InCdVBr6 (P312)
functional: SevenNet-l3i5 (machine-learned potential)
formation energy: -0.93 eV/atom